Simulation summary

Task: estimate the RPBE//rev-vdW-DF2 result for cyclo[C(CHCH2)CHCHCHCH]* + O* → cyclo[C(CHCH)CHCHCHCH]* + OH* on Ru(0001).
Answer: activation barrier from reactants adsorbed at infinite separation 1.65 eV

Task: estimate the HSE06 on r2SCAN geometries result for an O atom (bonded to 3 Ga at 1.84 to 2.07 Å) in amorphous Ga-Zn mixed oxide with a molar Ga-to-Zn ratio of 5:1 (melt-quench model no. 2, without defects) (remark: such values missed their lab check; a learned potential made the glass).
Answer: ¹⁷O quadrupolar coupling constant C_Q 5.53 MHz

Task: estimate the LAK on r2SCAN geometries result for an O atom (neighbours Ga at 1.93 Å (which has 4 O), Ga at 1.98 Å (5 O), Zn at 2.06 Å (4 O), In at 2.33 Å (6 O); 2.44 Å from the defect) at an O vacancy (charge 0; the missing O was bonded to 1 In, 1 Ga and 2 Zn; nearest metals Zn at 1.4 Å, Zn at 1.7 Å, In at 2.3 Å, Ga at 2.7 Å and Ga at 3.1 Å) in amorphous phase of InGaZnO4 (3 K/ps quench) (remark: such values missed their lab check; a learned potential made the glass; includes a lasting rearrangement of the glass).
Answer: ¹⁷O quadrupolar coupling constant C_Q -3.33 MHz and EFG tensor asymmetry 0.58

Q: What does PW6B95-D3(BJ)//ωB97X-D3(BJ) give for the gas-phase protolysis Ni(CH2CHCH2)Cp + CH3OH → Ni(CH2CHCH2)(CH3O) + CpH (remark: the same calculation in ωB97M-V missed its lab check on activation energies; the saddle lies below the separated products)?
A: The activation enthalpy at 298 K relative to the separated reactants on the singlet surface is 89.1 kJ mol⁻¹.

Q: What does r2SCAN on r2SCAN+rVV10 geometries give for an F atom (in F4HMoO; bonded to Mo; accepting an H bond from O; one of 3 alike) of the adsorbed product of the step O-MoF5* + H2O → O-MoF4(OH)* + HF (earlier: MoF6 binds at O-H and loses F as HF) on surface-hydroxylated (0001) α-Al2O3 (areal density of bridging OH = 15.3 nm⁻²) (adsorption density 0.73 nm⁻²) (remark: the product may have lower forms)?
A: The net Bader charge of the fluorine atom in the ground state is -0.63 e and the range of initial-state F 1s core-level shifts among like atoms (max − min) is 0.24 eV.

Q: What does PBEsol give for the band of the Si-O stretch of OH bonded to Hf and Si (one mode per cell) at the reacting site before the step O-H* + O-HfCl3* → (O)2HfCl2* + HCl (earlier: HfCl4 binds at O-H and loses Cl as HCl) on SiO2 (amorphous, surface OH: 4.1 nm⁻²) (A_cell = 1.5 nm²) (remark: one small patch, and a learned potential made the glass)?
A: The mean length of the bonds involved in the stretch is 1.688 Å.

Q: What does ωB97M-V//ωB97X-D3(BJ) give for the gas-phase dissociative ionization e⁻ + SeMeCl → SeMe + Cl⁺ + 2 e⁻ (remark: not checked against measurements)?
A: The thermodynamic threshold energy at 0 K is 15.60 eV.

Q: What does r2SCAN+rVV10 give for WOCl4 adsorbate on NH2/NH-terminated β-Si3N4(0001) (6.0 NH2 nm⁻², 6.0 NH nm⁻²) (molecular adsorption, coverage 0.67 nm⁻²) (remark: not checked against measurements; the gap nearly closes, so it's sensitive to the cell and method)?
A: The adsorption energy (negative if bound) is -1.27 eV.

Q: What does PBEsol give for the band of the bend of OH bonded to two Hf (the 2nd highest in wavenumber of 4 such; one mode per cell) at the reacting site after the step O-H* + SiMe3(NMe2) → O-SiMe3* + HNMe2 on hydroxyl-terminated monoclinic HfO2(-111) with 2.3 terminal and 2.3 bridged OH per nm² (A_cell = 1.3 nm²) (remark: not checked against measurements; the product may have lower forms)?
A: The IR band intensity per simulation cell (electric field along the surface normal) is 20 km/mol.

Q: What does r2SCAN on HSE06 geometries give for the Si_i defect in 4H-SiC (4H polytype, charge -1, spin 1/2, about C1 symmetry, nucleus: C with 4 Si at 1.79 to 1.94 Å, 1.85 Å from the atom with the most spin) (remark: this charge is never the stable one)?
A: The integrated spin magnetization in the atom's Voronoi volume is 0.035 electrons.

Q: What does PBEsol + transition-state theory with r2SCAN vibrations give for orthorhombic Ru2Si [Pnma] (at stoichiometry) (remark: the same calculation in r2SCAN missed its lab check on diffusion in compounds; a lower path may exist)?
A: The diffusion activation energy Q of Ru in the c direction at 300 °C (net atomic transport, not tracer) is 3.65 eV, the lg D of Ru parallel to c at 100 °C, mass-transport diffusivity rather than tracer diffusivity, D in cm² s⁻¹ is -50.4, the lg D of Ru parallel to c at 300 °C, mass-transport diffusivity rather than tracer diffusivity, D in cm² s⁻¹ is -33.2 and the lg D of Ru parallel to c at 400 °C, mass-transport diffusivity rather than tracer diffusivity, D in cm² s⁻¹ is -28.4.

Task: estimate the r2SCAN+rVV10 result for MoO2Br2 adsorbed on a full inhibitor layer of acetic acid (bound by AcOH → C2H3O2* + ½ H2; 5.6 per nm²) on clean TiN(100) (slab cell with a surface area of 1.78 nm²) (remark: the adsorbed precursor is ionized, so this holds only at about one per cell).
Answer: d_min(O_molecule–H_inhibitor) 2.35 Å, z-position of the precursor Mo relative to the top heavy atom of the undisturbed layer 2.3 Å and net Bader charge on the adsorbed molecule -0.55 e

Task: estimate the r2SCAN molecular dynamics result for the Si recoil in cubic Si [Fd-3m] (primary knock-on atom with 4 bonds to silicon, 0 K simulation cell of 144 atoms, launched roughly 3° off [100] and 52° from head-on toward a bonded neighbor, launch line passing 1.9 Å from the silicon atom 1.4 Å ahead).
Answer: maximum PKA displacement at a recoil energy of 6.91 eV 1.43 Å, maximum PKA displacement at a recoil energy of 9.95 eV 2.72 Å, maximum PKA displacement at a recoil energy of 11.9 eV 3.19 Å, maximum PKA displacement at a recoil energy of 14.3 eV 3.59 Å, maximum PKA displacement at a recoil energy of 15.7 eV 3.89 Å and maximum PKA displacement at a recoil energy of 17.2 eV 5.56 Å

Q: What does rev-vdW-DF2 give for the surface reaction HCOOH(ad) → COOH(ad) + H(ad) on ethylbenzene-modified Mo(110) (1.7 molecules nm⁻²) (1.75 nm² cell, PhEt: ethylbenzene) (remark: the barrier may be too high, as the path starts above the reactants' lowest state; the search may have missed a lower arrangement of the layer)?
A: The d(C–H) at the transition state for the bond being cleaved is 1.43 Å, the magnitude of the imaginary frequency at the transition state in the rigid-slab approximation is 549 1/cm, the q_ads(TS), net Bader charge is -0.98 e and the ΔZPE‡ (forward) is -0.12 eV.